{"formula": "CuF", "sg": "I4/mmm", "xc": "DFT (r2SCAN)", "calculated energy gap [eV]": 0.00}
{"formula": "La2Se2HI", "sg": "Pmm2", "xc": "DFT (LDA)", "remark": "doubtful: the gap is so narrow that the bands may be crossed or inverted", "calculated direct gap E_g,dir [eV]": 0.454}